Relaxed structures from a DFT study of a neutral In atom on Si's site in clean Si(001)-2×1, strained by +3.0% in its plane

They can include metastable forms and reference structures, such as a clean host or a free molecule. Learned potentials proposed many of the starting structures, and made any amorphous part.

A slab (H32InSi223, net moment 3 μB), relaxed in r2SCAN+rVV10 with the first 64 atoms held:
256
Lattice="15.836 0 0 0 15.836 0 0 0 30" pbc="T T F"
H 1.154 1.98 6
H 2.805 1.98 6
H 5.113 1.98 6
H 6.764 1.98 6
H 9.072 1.98 6
H 10.723 1.98 6
H 13.031 1.98 6
H 14.682 1.98 6
H 1.154 5.939 6
H 2.805 5.939 6
H 5.113 5.939 6
H 6.764 5.939 6
H 9.072 5.939 6
H 10.723 5.939 6
H 13.031 5.939 6
H 14.682 5.939 6
H 1.154 9.898 6
H 2.805 9.898 6
H 5.113 9.898 6
H 6.764 9.898 6
H 9.072 9.898 6
H 10.723 9.898 6
H 13.031 9.898 6
H 14.682 9.898 6
H 1.154 13.857 6
H 2.805 13.857 6
H 5.113 13.857 6
H 6.764 13.857 6
H 9.072 13.857 6
H 10.723 13.857 6
H 13.031 13.857 6
H 14.682 13.857 6
Si 0 1.98 6.942
Si 3.959 1.98 6.942
Si 7.918 1.98 6.942
Si 11.877 1.98 6.942
Si 0 5.939 6.942
Si 3.959 5.939 6.942
Si 7.918 5.939 6.942
Si 11.877 5.939 6.942
Si 0 9.898 6.942
Si 3.959 9.898 6.942
Si 7.918 9.898 6.942
Si 11.877 9.898 6.942
Si 0 13.857 6.942
Si 3.959 13.857 6.942
Si 7.918 13.857 6.942
Si 11.877 13.857 6.942
Si 0 0 8.273
Si 3.959 0 8.273
Si 7.918 0 8.273
Si 11.877 0 8.273
Si 0 3.959 8.273
Si 3.959 3.959 8.273
Si 7.918 3.959 8.273
Si 11.877 3.959 8.273
Si 0 7.918 8.273
Si 3.959 7.918 8.273
Si 7.918 7.918 8.273
Si 11.877 7.918 8.273
Si 0 11.877 8.273
Si 3.959 11.877 8.273
Si 7.918 11.877 8.273
Si 11.877 11.877 8.273
Si 1.98 0 9.598
Si 5.939 0 9.604
Si 9.898 0 9.598
Si 13.856 0 9.605
Si 1.979 3.959 9.598
Si 5.939 3.959 9.604
Si 9.897 3.959 9.597
Si 13.856 3.96 9.604
Si 1.98 7.918 9.597
Si 5.939 7.918 9.604
Si 9.898 7.918 9.597
Si 13.856 7.918 9.604
Si 1.979 11.877 9.598
Si 5.939 11.877 9.604
Si 9.897 11.877 9.597
Si 13.856 11.876 9.604
Si 1.98 1.98 10.924
Si 5.939 1.981 10.935
Si 9.897 1.98 10.922
Si 13.856 1.981 10.935
Si 1.98 5.939 10.922
Si 5.939 5.939 10.935
Si 9.897 5.939 10.922
Si 13.856 5.939 10.935
Si 1.98 9.897 10.922
Si 5.939 9.897 10.934
Si 9.897 9.897 10.922
Si 13.856 9.896 10.934
Si 1.979 13.857 10.924
Si 5.939 13.856 10.934
Si 9.897 13.856 10.923
Si 13.856 13.856 10.934
Si 0.006 1.981 12.257
Si 3.953 1.981 12.257
Si 7.926 1.981 12.257
Si 11.869 1.982 12.257
Si 0.008 5.94 12.256
Si 3.952 5.939 12.256
Si 7.926 5.939 12.257
Si 11.869 5.939 12.256
Si 0.007 9.895 12.255
Si 3.952 9.896 12.256
Si 7.925 9.896 12.257
Si 11.869 9.897 12.256
Si 0.006 13.855 12.257
Si 3.953 13.857 12.257
Si 7.925 13.855 12.257
Si 11.869 13.856 12.257
Si 0.004 0 13.582
Si 3.951 0.002 13.584
Si 7.928 0 13.584
Si 11.863 0.001 13.582
Si 0.013 3.962 13.585
Si 3.953 3.961 13.586
Si 7.933 3.961 13.586
Si 11.869 3.961 13.586
Si 0.007 7.917 13.586
Si 3.947 7.917 13.585
Si 7.926 7.917 13.587
Si 11.863 7.918 13.585
Si 0.011 11.873 13.584
Si 3.95 11.875 13.584
Si 7.929 11.875 13.585
Si 11.869 11.875 13.585
Si 1.976 0 14.926
Si 5.941 0.001 14.891
Si 9.895 0 14.936
Si 13.849 0.001 14.888
Si 1.984 3.962 14.937
Si 5.945 3.962 14.891
Si 9.901 3.962 14.94
Si 13.86 3.964 14.89
Si 1.977 7.917 14.937
Si 5.935 7.917 14.891
Si 9.894 7.918 14.94
Si 13.851 7.918 14.89
Si 1.982 11.874 14.934
Si 5.939 11.873 14.89
Si 9.899 11.873 14.935
Si 13.86 11.872 14.89
Si 5.947 1.984 16.209
Si 13.857 1.984 16.204
Si 5.942 5.94 16.212
Si 13.854 5.942 16.212
Si 5.935 9.894 16.211
Si 13.851 9.892 16.213
Si 5.939 13.854 16.205
Si 13.855 13.855 16.202
Si 1.98 1.976 16.266
Si 9.901 1.981 16.276
Si 1.983 5.94 16.28
Si 9.898 5.941 16.284
Si 1.979 9.895 16.277
Si 9.894 9.897 16.28
Si 1.977 13.859 16.263
Si 9.897 13.853 16.27
Si 3.996 1.975 17.556
Si 7.89 1.986 17.576
Si 11.917 1.986 17.568
Si 15.802 1.976 17.561
Si 4.001 5.94 17.575
Si 7.883 5.945 17.581
Si 11.913 5.945 17.581
Si 15.799 5.939 17.57
Si 3.993 9.895 17.575
Si 7.877 9.894 17.573
Si 11.907 9.894 17.578
Si 15.798 9.895 17.569
Si 7.883 13.848 17.566
Si 11.912 13.848 17.562
Si 3.988 13.859 17.557
Si 15.801 13.862 17.558
Si 4.019 0.001 18.888
Si 15.807 0.002 18.895
Si 3.99 3.948 18.884
Si 7.867 3.969 18.913
Si 11.91 3.965 18.907
Si 15.776 3.952 18.887
Si 4.028 7.916 18.914
Si 7.884 7.923 18.913
Si 11.926 7.922 18.919
Si 15.803 7.916 18.903
Si 3.984 11.886 18.886
Si 7.848 11.869 18.903
Si 11.906 11.874 18.905
Si 15.769 11.884 18.879
Si 7.886 15.83 18.884
Si 11.952 15.832 18.874
Si 2.003 0.001 20.122
Si 1.962 3.954 20.105
Si 2 7.916 20.13
Si 1.95 11.882 20.096
Si 9.872 11.86 20.128
Si 9.93 15.831 20.078
Si 9.889 3.99 20.151
Si 9.904 7.927 20.155
Si 5.91 3.946 20.319
Si 13.849 3.945 20.325
Si 13.874 7.929 20.335
Si 5.901 11.888 20.325
Si 13.845 11.889 20.322
Si 5.957 15.821 20.317
Si 13.877 15.823 20.321
Si 5.967 7.932 20.359
Si 1.995 1.993 21.41
Si 9.934 1.969 21.379
Si 1.991 5.917 21.409
Si 1.974 9.91 21.394
Si 1.978 13.85 21.397
Si 9.909 13.865 21.384
Si 9.88 5.96 21.483
Si 9.854 9.899 21.464
Si 5.933 1.958 21.683
Si 13.836 1.958 21.693
Si 5.919 5.914 21.687
Si 13.858 5.932 21.679
Si 5.926 9.938 21.719
Si 13.878 9.922 21.698
Si 5.936 13.859 21.711
Si 13.863 13.856 21.712
Si 3.857 1.88 22.905
Si 8.036 1.947 22.859
Si 11.752 1.866 22.903
Si 0.09 1.981 22.883
Si 7.955 5.803 22.928
Si 0.095 5.923 22.885
Si 3.849 6.023 22.9
Si 11.815 5.994 22.937
Si 3.827 9.826 22.902
Si 11.807 9.844 22.924
Si 0.129 10.014 22.91
Si 0.126 13.751 22.912
Si 8.048 13.791 22.899
Si 3.835 13.942 22.909
Si 11.761 13.949 22.904
Si 7.98 10.127 22.952
Si 1.017 7.954 23.597
Si 2.942 11.884 23.609
Si 10.854 11.892 23.616
Si 1.026 15.8 23.608
Si 8.984 15.795 23.609
Si 3.164 3.952 23.73
Si 11.086 3.935 23.828
Si 8.785 3.878 23.922
Si 0.82 3.95 23.971
In 8.768 7.958 24.041
Si 3.244 7.925 24.233
Si 11.38 7.925 24.23
Si 0.719 11.883 24.28
Si 8.631 11.966 24.29
Si 3.253 15.83 24.257
Si 11.205 15.821 24.29

A slab (H32InSi223, net moment 1 μB), relaxed in r2SCAN+rVV10 with the first 64 atoms held:
256
Lattice="15.836 0 0 0 15.836 0 0 0 30" pbc="T T F"
H 1.154 1.98 6
H 2.805 1.98 6
H 5.113 1.98 6
H 6.764 1.98 6
H 9.072 1.98 6
H 10.723 1.98 6
H 13.031 1.98 6
H 14.682 1.98 6
H 1.154 5.939 6
H 2.805 5.939 6
H 5.113 5.939 6
H 6.764 5.939 6
H 9.072 5.939 6
H 10.723 5.939 6
H 13.031 5.939 6
H 14.682 5.939 6
H 1.154 9.898 6
H 2.805 9.898 6
H 5.113 9.898 6
H 6.764 9.898 6
H 9.072 9.898 6
H 10.723 9.898 6
H 13.031 9.898 6
H 14.682 9.898 6
H 1.154 13.857 6
H 2.805 13.857 6
H 5.113 13.857 6
H 6.764 13.857 6
H 9.072 13.857 6
H 10.723 13.857 6
H 13.031 13.857 6
H 14.682 13.857 6
Si 0 1.98 6.942
Si 3.959 1.98 6.942
Si 7.918 1.98 6.942
Si 11.877 1.98 6.942
Si 0 5.939 6.942
Si 3.959 5.939 6.942
Si 7.918 5.939 6.942
Si 11.877 5.939 6.942
Si 0 9.898 6.942
Si 3.959 9.898 6.942
Si 7.918 9.898 6.942
Si 11.877 9.898 6.942
Si 0 13.857 6.942
Si 3.959 13.857 6.942
Si 7.918 13.857 6.942
Si 11.877 13.857 6.942
Si 0 0 8.273
Si 3.959 0 8.273
Si 7.918 0 8.273
Si 11.877 0 8.273
Si 0 3.959 8.273
Si 3.959 3.959 8.273
Si 7.918 3.959 8.273
Si 11.877 3.959 8.273
Si 0 7.918 8.273
Si 3.959 7.918 8.273
Si 7.918 7.918 8.273
Si 11.877 7.918 8.273
Si 0 11.877 8.273
Si 3.959 11.877 8.273
Si 7.918 11.877 8.273
Si 11.877 11.877 8.273
Si 1.98 0 9.598
Si 5.939 0 9.605
Si 9.898 0 9.597
Si 13.856 0 9.605
Si 1.979 3.959 9.598
Si 5.939 3.96 9.604
Si 9.897 3.959 9.597
Si 13.856 3.96 9.604
Si 1.98 7.918 9.597
Si 5.939 7.917 9.604
Si 9.898 7.917 9.597
Si 13.856 7.917 9.604
Si 1.98 11.877 9.598
Si 5.939 11.877 9.604
Si 9.897 11.877 9.597
Si 13.856 11.876 9.604
Si 1.98 1.98 10.924
Si 5.94 1.981 10.935
Si 9.897 1.981 10.922
Si 13.856 1.981 10.935
Si 1.98 5.939 10.923
Si 5.939 5.939 10.935
Si 9.897 5.939 10.922
Si 13.856 5.939 10.935
Si 1.98 9.896 10.922
Si 5.939 9.896 10.934
Si 9.897 9.896 10.921
Si 13.856 9.896 10.934
Si 1.98 13.857 10.924
Si 5.94 13.856 10.935
Si 9.897 13.856 10.921
Si 13.855 13.856 10.934
Si 0.006 1.982 12.257
Si 3.954 1.982 12.257
Si 7.927 1.981 12.258
Si 11.868 1.982 12.257
Si 0.007 5.939 12.256
Si 3.952 5.939 12.257
Si 7.927 5.939 12.257
Si 11.868 5.939 12.257
Si 0.007 9.895 12.255
Si 3.952 9.896 12.256
Si 7.926 9.895 12.256
Si 11.868 9.896 12.256
Si 0.005 13.855 12.256
Si 3.954 13.857 12.257
Si 7.927 13.856 12.257
Si 11.868 13.856 12.256
Si 0.004 0 13.582
Si 3.952 0.002 13.584
Si 7.929 0 13.584
Si 11.862 0.002 13.583
Si 0.013 3.962 13.586
Si 3.954 3.961 13.587
Si 7.933 3.961 13.587
Si 11.868 3.961 13.588
Si 0.007 7.917 13.586
Si 3.947 7.917 13.585
Si 7.927 7.917 13.587
Si 11.862 7.917 13.586
Si 0.011 11.873 13.583
Si 3.951 11.875 13.583
Si 7.931 11.874 13.583
Si 11.866 11.875 13.583
Si 1.976 0 14.926
Si 5.943 0.002 14.891
Si 9.895 0.001 14.938
Si 13.849 0.002 14.887
Si 1.984 3.962 14.938
Si 5.946 3.963 14.892
Si 9.901 3.962 14.943
Si 13.86 3.964 14.891
Si 1.977 7.917 14.937
Si 5.936 7.917 14.891
Si 9.894 7.917 14.942
Si 13.85 7.917 14.89
Si 1.982 11.874 14.933
Si 5.942 11.873 14.887
Si 9.899 11.873 14.937
Si 13.856 11.872 14.886
Si 5.947 1.984 16.21
Si 13.857 1.984 16.205
Si 5.942 5.941 16.213
Si 13.854 5.942 16.213
Si 5.936 9.896 16.208
Si 13.848 9.894 16.208
Si 5.941 13.852 16.202
Si 13.852 13.853 16.197
Si 1.981 1.976 16.266
Si 9.901 1.981 16.28
Si 1.983 5.941 16.281
Si 9.898 5.941 16.288
Si 1.979 9.896 16.275
Si 9.893 9.896 16.282
Si 1.977 13.858 16.261
Si 9.897 13.854 16.272
Si 3.997 1.975 17.557
Si 7.889 1.988 17.58
Si 11.919 1.986 17.572
Si 15.803 1.975 17.562
Si 4.001 5.941 17.576
Si 7.881 5.944 17.584
Si 11.914 5.944 17.584
Si 15.8 5.94 17.571
Si 3.995 9.897 17.572
Si 7.876 9.894 17.575
Si 11.908 9.893 17.58
Si 15.794 9.897 17.562
Si 7.883 13.849 17.567
Si 11.912 13.848 17.563
Si 3.992 13.857 17.552
Si 15.797 13.86 17.55
Si 3.988 3.948 18.884
Si 7.864 3.969 18.919
Si 11.912 3.964 18.911
Si 15.781 3.951 18.888
Si 4.03 7.922 18.91
Si 7.881 7.923 18.917
Si 11.929 7.921 18.923
Si 15.802 7.922 18.896
Si 3.983 11.887 18.885
Si 7.848 11.869 18.903
Si 11.907 11.874 18.906
Si 15.764 11.884 18.873
Si 4.023 15.831 18.882
Si 7.885 15.831 18.889
Si 11.954 15.831 18.879
Si 15.805 15.83 18.888
Si 1.964 3.953 20.112
Si 1.999 7.929 20.116
Si 1.944 11.884 20.089
Si 9.871 11.861 20.128
Si 2.004 15.823 20.104
Si 9.931 15.832 20.081
Si 9.889 3.989 20.152
Si 9.903 7.926 20.156
Si 5.904 3.945 20.327
Si 13.854 3.945 20.326
Si 13.879 7.93 20.34
Si 5.9 11.889 20.326
Si 13.845 11.889 20.323
Si 5.954 15.822 20.32
Si 13.882 15.822 20.325
Si 5.962 7.931 20.362
Si 2 1.972 21.392
Si 9.934 1.97 21.384
Si 1.992 5.935 21.397
Si 1.969 9.914 21.386
Si 1.975 13.849 21.393
Si 9.908 13.865 21.384
Si 9.879 5.959 21.484
Si 9.853 9.9 21.464
Si 5.921 1.955 21.694
Si 13.846 1.959 21.697
Si 5.909 5.916 21.696
Si 13.867 5.928 21.683
Si 5.926 9.939 21.721
Si 13.881 9.925 21.701
Si 5.936 13.859 21.714
Si 13.866 13.854 21.717
Si 3.836 1.868 22.908
Si 8.031 1.947 22.862
Si 11.757 1.867 22.903
Si 0.112 1.979 22.872
Si 7.952 5.801 22.928
Si 0.113 5.915 22.879
Si 3.832 6.027 22.904
Si 11.819 5.99 22.935
Si 3.823 9.84 22.897
Si 11.808 9.844 22.923
Si 0.131 10.032 22.92
Si 0.127 13.738 22.926
Si 8.049 13.793 22.901
Si 3.833 13.939 22.913
Si 11.761 13.947 22.906
Si 7.981 10.127 22.955
Si 1.014 7.968 23.597
Si 2.925 11.891 23.62
Si 10.855 11.89 23.623
Si 1.038 15.782 23.612
Si 8.983 15.798 23.611
Si 3.147 3.949 23.752
Si 11.091 3.934 23.835
Si 0.857 3.945 23.937
Si 8.786 3.878 23.922
In 8.765 7.955 24.04
Si 3.233 7.938 24.21
Si 11.376 7.922 24.222
Si 0.701 11.884 24.326
Si 8.631 11.967 24.291
Si 3.257 15.82 24.265
Si 11.204 15.822 24.286

A slab (H32InSi223, net moment 1 μB), relaxed in r2SCAN+rVV10 with the first 64 atoms held:
256
Lattice="15.836 0 0 0 15.836 0 0 0 30" pbc="T T F"
H 1.154 1.98 6
H 2.805 1.98 6
H 5.113 1.98 6
H 6.764 1.98 6
H 9.072 1.98 6
H 10.723 1.98 6
H 13.031 1.98 6
H 14.682 1.98 6
H 1.154 5.939 6
H 2.805 5.939 6
H 5.113 5.939 6
H 6.764 5.939 6
H 9.072 5.939 6
H 10.723 5.939 6
H 13.031 5.939 6
H 14.682 5.939 6
H 1.154 9.898 6
H 2.805 9.898 6
H 5.113 9.898 6
H 6.764 9.898 6
H 9.072 9.898 6
H 10.723 9.898 6
H 13.031 9.898 6
H 14.682 9.898 6
H 1.154 13.857 6
H 2.805 13.857 6
H 5.113 13.857 6
H 6.764 13.857 6
H 9.072 13.857 6
H 10.723 13.857 6
H 13.031 13.857 6
H 14.682 13.857 6
Si 0 1.98 6.942
Si 3.959 1.98 6.942
Si 7.918 1.98 6.942
Si 11.877 1.98 6.942
Si 0 5.939 6.942
Si 3.959 5.939 6.942
Si 7.918 5.939 6.942
Si 11.877 5.939 6.942
Si 0 9.898 6.942
Si 3.959 9.898 6.942
Si 7.918 9.898 6.942
Si 11.877 9.898 6.942
Si 0 13.857 6.942
Si 3.959 13.857 6.942
Si 7.918 13.857 6.942
Si 11.877 13.857 6.942
Si 0 0 8.273
Si 3.959 0 8.273
Si 7.918 0 8.273
Si 11.877 0 8.273
Si 0 3.959 8.273
Si 3.959 3.959 8.273
Si 7.918 3.959 8.273
Si 11.877 3.959 8.273
Si 0 7.918 8.273
Si 3.959 7.918 8.273
Si 7.918 7.918 8.273
Si 11.877 7.918 8.273
Si 0 11.877 8.273
Si 3.959 11.877 8.273
Si 7.918 11.877 8.273
Si 11.877 11.877 8.273
Si 1.979 0 9.598
Si 5.939 0 9.604
Si 9.897 0 9.597
Si 13.856 0 9.604
Si 1.98 3.959 9.598
Si 5.939 3.959 9.604
Si 9.898 3.959 9.597
Si 13.856 3.959 9.604
Si 1.979 7.918 9.597
Si 5.939 7.918 9.604
Si 9.897 7.918 9.597
Si 13.856 7.918 9.604
Si 1.98 11.877 9.598
Si 5.939 11.877 9.604
Si 9.898 11.877 9.597
Si 13.856 11.876 9.604
Si 1.98 1.979 10.924
Si 5.94 1.98 10.935
Si 9.897 1.98 10.922
Si 13.855 1.98 10.934
Si 1.98 5.939 10.923
Si 5.939 5.939 10.935
Si 9.897 5.939 10.922
Si 13.856 5.939 10.935
Si 1.98 9.897 10.923
Si 5.939 9.897 10.935
Si 9.897 9.897 10.922
Si 13.856 9.897 10.935
Si 1.98 13.857 10.924
Si 5.94 13.856 10.934
Si 9.897 13.856 10.922
Si 13.855 13.856 10.934
Si 0.005 1.981 12.256
Si 3.954 1.98 12.257
Si 7.927 1.98 12.257
Si 11.868 1.98 12.257
Si 0.007 5.939 12.256
Si 3.952 5.94 12.256
Si 7.926 5.939 12.257
Si 11.868 5.939 12.257
Si 0.007 9.897 12.256
Si 3.952 9.897 12.256
Si 7.926 9.897 12.257
Si 11.868 9.897 12.257
Si 0.005 13.855 12.256
Si 3.954 13.856 12.257
Si 7.927 13.855 12.257
Si 11.868 13.856 12.257
Si 0.007 0 13.581
Si 3.955 0 13.585
Si 7.933 0 13.583
Si 11.867 0 13.585
Si 0.007 3.96 13.586
Si 3.947 3.961 13.584
Si 7.928 3.96 13.586
Si 11.862 3.96 13.585
Si 0.013 7.918 13.585
Si 3.953 7.918 13.586
Si 7.932 7.918 13.585
Si 11.868 7.918 13.585
Si 0.007 11.875 13.586
Si 3.948 11.876 13.584
Si 7.928 11.875 13.586
Si 11.862 11.877 13.585
Si 1.98 0 14.925
Si 5.948 0 14.89
Si 9.9 0 14.939
Si 13.855 0 14.891
Si 1.978 3.96 14.935
Si 5.937 3.962 14.889
Si 9.895 3.961 14.941
Si 13.85 3.961 14.889
Si 1.984 7.918 14.936
Si 5.945 7.918 14.892
Si 9.9 7.918 14.939
Si 13.859 7.918 14.888
Si 1.978 11.876 14.935
Si 5.937 11.874 14.888
Si 9.895 11.875 14.941
Si 13.85 11.875 14.889
Si 5.942 1.984 16.205
Si 13.852 1.982 16.207
Si 5.943 5.939 16.211
Si 13.853 5.94 16.207
Si 5.943 9.897 16.211
Si 13.853 9.896 16.206
Si 5.942 13.853 16.205
Si 13.852 13.854 16.208
Si 1.978 1.974 16.265
Si 9.897 1.98 16.278
Si 1.982 5.939 16.275
Si 9.899 5.941 16.282
Si 1.982 9.897 16.275
Si 9.899 9.895 16.282
Si 1.978 13.862 16.265
Si 9.897 13.856 16.278
Si 3.993 1.97 17.555
Si 7.882 1.987 17.573
Si 11.911 1.985 17.575
Si 15.8 1.977 17.561
Si 3.999 5.937 17.571
Si 7.884 5.942 17.58
Si 11.914 5.946 17.577
Si 15.797 5.938 17.563
Si 3.999 9.899 17.57
Si 7.884 9.895 17.58
Si 11.914 9.889 17.577
Si 15.797 9.899 17.562
Si 3.993 13.865 17.554
Si 7.882 13.85 17.573
Si 11.911 13.85 17.575
Si 15.801 13.86 17.561
Si 3.991 0 18.892
Si 7.836 0 18.887
Si 11.911 0 18.895
Si 15.775 0 18.891
Si 4.018 3.942 18.879
Si 7.893 3.965 18.913
Si 11.941 3.969 18.904
Si 15.807 3.954 18.885
Si 3.997 7.918 18.903
Si 7.858 7.919 18.915
Si 11.909 7.918 18.92
Si 15.762 7.918 18.885
Si 4.018 11.893 18.879
Si 7.894 11.872 18.913
Si 11.941 11.866 18.904
Si 15.806 11.882 18.885
Si 1.961 0 20.112
Si 9.862 0.001 20.084
Si 2.001 3.961 20.105
Si 9.929 3.981 20.146
Si 1.949 7.919 20.094
Si 9.875 7.918 20.149
Si 2.001 11.874 20.105
Si 9.929 11.856 20.146
Si 5.91 0 20.341
Si 13.841 0 20.331
Si 5.944 3.938 20.315
Si 13.888 3.96 20.323
Si 5.924 7.918 20.35
Si 13.846 7.918 20.344
Si 5.944 11.899 20.315
Si 13.887 11.876 20.323
Si 2 1.978 21.4
Si 9.897 1.969 21.396
Si 1.973 5.943 21.383
Si 1.974 9.893 21.384
Si 2.001 13.857 21.399
Si 9.897 13.868 21.395
Si 9.914 5.958 21.472
Si 9.914 9.879 21.473
Si 5.949 1.977 21.721
Si 13.844 1.982 21.697
Si 5.9 5.902 21.682
Si 13.876 5.924 21.705
Si 5.899 9.934 21.682
Si 13.876 9.912 21.705
Si 5.948 13.858 21.721
Si 13.845 13.853 21.697
Si 8.048 1.823 22.93
Si 0.109 1.965 22.879
Si 3.846 2.075 22.909
Si 11.758 2.062 22.915
Si 7.951 5.813 22.913
Si 3.82 5.85 22.899
Si 11.811 5.895 22.938
Si 0.13 6.05 22.909
Si 0.13 9.787 22.911
Si 11.811 9.94 22.937
Si 3.821 9.989 22.902
Si 7.95 10.021 22.913
Si 3.846 13.759 22.909
Si 11.758 13.775 22.914
Si 0.11 13.869 22.878
Si 8.047 14.012 22.93
Si 10.875 0.001 23.648
Si 8.968 3.849 23.588
Si 1.033 4.002 23.607
Si 2.947 7.92 23.601
Si 1.037 11.833 23.606
Si 8.966 11.986 23.588
Si 3.147 -0.001 23.749
Si 0.859 -0.001 23.937
In 8.918 7.917 24.038
Si 11.497 7.917 24.132
Si 3.25 3.968 24.244
Si 11.188 3.964 24.24
Si 11.187 11.872 24.236
Si 8.638 0 24.34
Si 0.721 7.918 24.281
Si 3.254 11.869 24.254
